Crystal & Space group & System & Method & Remark & Result \\
\hline
Lu/Ta co-substituted anatase TiO2 with 1 Lu and 1 Ta on the Ti sublattice per 8 f.u. & - & most stable of the configurations tested, unstressed, P2 space group, axes in the ideal anatase setting with a ≤ b & GGA-PBEsol & the same calculation in PBEsol on the r2SCAN+rVV10 structure missed its lab check & a-axis high-frequency permittivity ε∞ 6.09; b-axis optical permittivity 6.09; ε∞ along c 5.56 \\
single Bi atom on free-standing monolayer 1H-TaS2 with one S of the top layer substituted by O & - & adsorbed from below & rev-vdW-DF2 & - & Bader charge on the Bi atom 0.97 e; atomic moment of bismuth by Hirshfeld analysis 0.00 μB; spin moment of the whole cell (N↑ − N↓) 0 μB; shortest bismuth–sulfur distance 2.61 Å; shortest bismuth–tantalum distance 3.14 Å \\
Cl on O's site in amorphous InGaZnO4 of low density (5.53 g/cm³) & - & at an O site originally bonded to Ga at 1.86 Å, Zn at 1.94 Å, In at 2.32 Å, In at 2.40 Å, Fermi level at the conduction band minimum, against ½Cl2 and ½O2 & HISS & a learned potential made the glass; not checked against measurements; one site in one model; the ion has left its site, so it's more like an interstitial near a neutral vacancy; includes a lasting rearrangement of the glass & energy required to form the defect in charge state -1 2.49 eV \\
amorphous phase of In-Ga-Zn-O with 1:3:2 cation stoichiometry & - & In atom (neighbours O at 2.05, 2.09, 2.10, 2.15 and 2.32 Å; nearest metal In at 3.20 Å; 4.94 Å from the defect) at an O vacancy (charge +1; the missing O was bonded to 2 Ga and 1 Zn; nearest metals Ga at 1.8 Å, Ga at 1.8 Å, Zn at 2.1 Å, Ga at 2.9 Å and Zn at 3.5 Å) & LAK on r2SCAN geometries & not checked against measurements; a learned potential made the glass; the isotropic part lacks core polarization; this form is never the stable one in HSE06 & isotropic hyperfine interaction with the indium-115 nucleus 20.5 MHz; ¹¹⁵In A-tensor principal value (smallest by absolute value) 19.2 MHz; ¹¹⁵In hyperfine interaction along the principal axis of second-strongest coupling 19.4 MHz; A_max(¹¹⁵In) (hyperfine principal value of largest magnitude) 22.9 MHz \\
*SiH3SiH → *SiH3 + *SiH on the Si-terminated (110) facet of Mo3Si & - & - & optB88-vdW//rev-vdW-DF2 & the same calculation in rev-vdW-DF2 missed its lab check; an adsorbate has partly split & activation energy (Ea) relative to the adsorbed reactant state 0.38 eV \\
CH2CO(a) → CH2C(a) + O(a) on the Mo(111) facet & - & - & RPBE//rev-vdW-DF2 & not checked against measurements & reaction energy relative to isolated adsorbed species, without coadsorbate interactions -0.78 eV \\
the reaction Si2H6* + Cl* → SiH3SiH2* + HCl* on Si-terminated tetragonal MoSi2(112) & - & - & harmonic transition-state theory on r2SCAN+rVV10//rev-vdW-DF2 & the same calculation in rev-vdW-DF2 missed its lab check on barriers & log10 of the forward rate coefficient in s⁻¹ per surface site at 200 °C, for unit coverages of the reactants -3.0; log10 of the forward rate coefficient in s⁻¹ per surface site at 300 °C, for unit coverages of the reactants -0.4; log10 of the forward rate coefficient in s⁻¹ per surface site at 400 °C, for unit coverages of the reactants 1.5; base-10 logarithm of the per-site reverse rate constant in s⁻¹ at 300 °C and unit coverages 4.5 \\
bare (111)-oriented copper surface & - & ordered monolayer of the thiol C11H22S (R-SH → RS* + ½ H2, R = undec-10-enyl), coverage 4.55 molecules nm⁻², 1 per surface cell & BEEF-vdW on rev-vdW-DF2 geometries & this kind of calculation missed its lab check; without the metal adatoms that real thiolates bind; such changes were mostly too negative & change in work function after coating (Δφ) -0.61 eV \\
tetragonal CsRh2As2 & I4/mmm & - & r²SCAN & - & cell length a 4.017 Å; c 14.889 Å \\
gaseous ReMe & - & name: methylrhenium & ωB97M-V without VV10//ωB97X-D3(BJ) & - & permanent dipole moment 0.37 D \\
aqueous-phase Si–C scission by HF in the Si(CH2SiH3)2F-CH2SiH3 cluster model of SiC or SiCO & - & plus 3 explicit H2O, etchant conc. 1 M, proceeding associatively & r2SCAN-D4/SMD//B3LYP-D4 & this method missed its lab check; the change with temperature is unreliable & base-10 logarithm of the per-bond Eyring rate in s⁻¹ at 80 °C and an etchant concentration of 1 mol L⁻¹ -10.9 \\
wurtzite ZnO with 66.7% Mg on the cation sublattice & - & (0001)-oriented film at +2% biaxial strain, single Mg32Zn16O48 special quasirandom structure, monodomain & GGA-PBEsol & the same calculation in r2SCAN+rVV10 missed its lab check & effective piezoelectric coefficient d33,f of a clamped film along the film normal 23.32 pm/V \\
gaseous CF2=C=CF2 & - & name: tetrafluoroallene & r2SCAN-D4//ωB97X-D3(BJ) & - & AIE 9.73 eV \\
slab model of the orthorhombic Pca21 Hf0.5Zr0.5O2 (100) surface (free-standing, 6 cation layers) & - & polar axis c, Hf and Zr in alternate planes, 1×2 cell, bare, doped with 1 Ti for Hf per 51 Å² cell, dopants in the middle layers & r2SCAN+rVV10 & not checked against measurements; the doped film is only metastable; its sign can depend on which middle layer the dopants took & doping-induced change in the vacuum-level step (face with the higher undoped vacuum level minus face with the lower) -0.01 eV \\
wurtzite AlN with 8.33% Sc on the cation sublattice & - & ε = +3% (biaxial), (0001) film, Al44Sc4N48 SQS supercell, collective wurtzite-to-wurtzite inversion via the layered-hexagonal geometry & HSE06 on r2SCAN+rVV10 geometries & - & calculated band gap (at the transition state) 3.96 eV \\
amorphous In-Ga-Zn oxide (In:Ga:Zn = 4:2:3) & - & O atom (bonded to 3 In and 1 Zn; 3.24 Å from the defect) at interstitial H (charge -1; as H on metal; nearest metals In at 1.9 Å, In at 1.9 Å, Ga at 2.8 Å, Ga at 2.9 Å and In at 3.2 Å) & HSE06 on r2SCAN geometries & such values missed their lab check; a learned potential made the glass; usually not the lowest form at this charge & ¹⁷O quadrupolar coupling constant C_Q 4.50 MHz \\
the aqueous cleavage of the Si-N bond of Si(NH2)3-NHSi(NH2)3 (a cluster model of silicon nitride) by HF with H3O⁺ & - & 3 further explicit waters, etchant at 1 mol/L, its parts already together, associative path & ωB97M-V/C-PCM//B3LYP-D4 & this method missed its lab check; the change with temperature is unreliable; probably overstates the barrier, as another protonated group would leave first; ωB97M-V's Si-N barriers are far below those from measured etch rates & log10 of the reaction rate per bond in 1/s from the Eyring equation at 80 °C with the preassociated etchant complex at 1 M 3.8 \\
Ni(CH2CHCH2) on the Ni/Si-terminated NiSi(111) surface at an initial Si adatom coverage of 13.0 nm⁻² & - & 1.16 nm² surface supercell & rev-vdW-DF2 & - & minimum adsorbate–surface Ni–Si distance 2.30 Å; shortest Ni-Ni bond length at the adsorbate/surface interface 2.71 Å; minimum adsorbate–surface C–Si distance 1.95 Å; d_max(C-H) within the adsorbate 1.10 Å; longest C-C bond length in the adsorbate 1.49 Å; Ni–C bond distance in the adsorbate 2.16 Å \\
electron-attachment-induced cleavage of vapor-phase HfHF3 into neutral HfF3 and the atomic hydrogen anion & - & - & PBE0-D3(BJ)//ωB97X-D3(BJ) & not checked against measurements & thermochemical threshold at 0 K 2.68 eV \\
bare RuAl(110) surface & - & surface Ru atom (bonded to H, 6 Al and 4 Ru, and to Si of the adsorbate; 0.1 Å above the adsorbate-free surface's top heavy atom; one of 4 alike) beside reacted Si2H6 (split into 2 × SiH (on Ru) and 4 × H (on Ru)), coverage 1.00 × 10¹⁴ cm⁻² & r2SCAN ΔSCF on r2SCAN+rVV10 geometries & its lab check passed, but had no case like this; other products may be lower & Ru 3d5/2 relative binding energy (substrate line set to zero) 0.38 eV; Ru 3d5/2 XPS shift due to initial-state effects, measured from the substrate's own peak 0.28 eV; screening component of the substrate-referenced ruthenium 3d5/2 binding-energy shift 0.10 eV \\
freestanding HfO2 membrane with (-111) faces and 3 cation layers, derived from the monoclinic P21/c polymorph & - & 4 O removed per 44 Å² of each surface, with 2 F added in place of each & r2SCAN+rVV10 & not checked against measurements & ⟨d(F–cation)⟩ for surface F bound to 1 cation 1.88 Å; mean Bader charge on surface fluorine atoms coordinated to 1 cation -0.65 e; average bond length of 2-fold coordinated surface F 2.14 Å; average Bader charge of 2-fold coordinated surface F -0.72 e; average bond length of 3-fold coordinated surface F 2.23 Å; average Bader charge of 3-fold coordinated surface F -0.78 e \\
gaseous Ir(CO)(PMe3) & - & name: carbonyl(trimethylphosphine)iridium & B2GP-PLYP-D3(BJ)//ωB97X-D3(BJ) & not checked against measurements & vertical ionization potential 7.40 eV; vertical electron detachment energy of the anion 2.02 eV \\
dried amorphous SiO2, with strained, exposed Si and 1.4 free OH per nm² & - & reaction SiHCl3 → SiHCl2* + Cl* (opening one of the surface's Si-O bonds), 1.45 nm² cell & r2SCAN+rVV10 & not checked against measurements; one patch of a glass that a learned potential made; the slab has a lower form & energy of the adsorbed products relative to the separated reactants, with surface annealing -1.43 eV \\
CH3CHCH(a) → CH3CCH(a) + H(a) on the W(110) facet & - & - & r2SCAN+rVV10//rev-vdW-DF2 & not checked against measurements & reaction energy relative to isolated adsorbed species, without coadsorbate interactions -1.58 eV \\
a-Al2O3 (7.2 OH/nm²) & - & MoO2Cl2 adsorbed on a full inhibitor layer of 1,2,4-triazole (bound by triazole + OH* → C2H2N3* + H2O; 2.7 per nm²), 1.11 nm² surface unit cell & transition-state theory on HSE06-D3(BJ)//r2SCAN+rVV10 & not checked against measurements; one patch of a glass that a learned potential made; the slab has a lower form; with estimated vibrations & Arrhenius parameter Ea of molecular desorption at 400 °C 1.25 eV; log10(k_des/s⁻¹) for molecular desorption at 250 °C 5.3; log10(k_des/s⁻¹) for molecular desorption at 400 °C 8.0; log10(k_des/s⁻¹) for molecular desorption at 550 °C 9.6 \\
aqueous conversion of [Sb(C2O4)(OH)(H2O)] (distorted seesaw, singlet, ligand bound by 2 carboxyl O) to [Sb(C2O4)(OH)(H2O)2] (square pyramidal, singlet, ligand bound by 2 carboxyl O) & - & balanced by liquid water; ligand, in any protonation state: oxalate & ωB97M-V/SMD//B3LYP-D4 with no outer waters & not checked against measurements & ΔG⦵ at 25 °C 5.6 kJ mol⁻¹ \\
c-Si (Fd-3m) at a substitutional As doping level of 7.7×10²⁰ cm⁻³ (atomic fraction 1.56%) & - & periodically repeated neutral dopants, lattice constants fixed at the undoped r2SCAN values, no SOC & LAK on r2SCAN geometries & the same calculation in HSE06 missed its lab check & calculated bandgap shift of the undoped host with the same number of added electrons and a uniform compensating background -0.004 eV; conductivity effective mass of the undoped host with an equal electron concentration in jellium 0.375 m_e; bare free-carrier plasmon energy of the impurity-free host with the same number of added electrons in jellium 1.69 eV \\
surface reaction AlI* ⟶ Al* + I* on the Al/Ni-terminated NiAl(110) slab & - & - & optB88-vdW//rev-vdW-DF2 & the same calculation in rev-vdW-DF2 missed its lab check & activation energy (Ea) relative to the adsorbed reactant state 0.68 eV; ETS relative to the gas-phase reactant -1.68 eV \\
amorphous indium zinc oxide (In:Zn = 5:1 in atomic ratio) with interstitial hydrogen & - & charge -1, H coordinated by 2 In (1.89 Å, 1.98 Å), nearest-neighbour O of H at 2.41 Å & r²SCAN & a learned potential made the glass; this method's wavenumbers just missed their lab check & highest hydrogen mode frequency, harmonic 1269 cm⁻¹; Bader charge on H -0.42 e \\
gaseous HfCpF2⁺ & - & singlet, cation of: (cyclopentadienyl)difluorohafnium & ωB97X-D3(BJ) & - & center-to-ligand d_min(Hf–C) 2.426 Å; center-to-ligand d_max(Hf–C) 2.458 Å; Hf–F interatomic distance (central atom to ligand) 1.886 Å; narrowest Cp-Hf-F angle 121 deg; maximum Cp–Hf–F angle 122 deg; fluorine–hafnium–fluorine angle 115 deg \\
amorphous indium gallium oxide (In:Ga = 1:2 in atomic ratio) with interstitial oxygen & - & averaged over sites & HSE & a learned potential made the glass; not checked against measurements, and a related check on crystals missed; the RPA puts such levels lower in energy & transition level ε(0/−2) measured down from the CBM 1.25 eV \\
[GaCl(H2O)5]2+ in water & - & singlet octahedral complex & ωB97M-V/SMD//B3LYP-D4 with no outer waters & - & ε_HOMO -10.993 eV; orbital energy of the possibly diffuse LUMO 0.122 eV; continuum solvation energy -1014.2 kJ mol⁻¹; dipole moment (origin at the center of mass) 13.76 D \\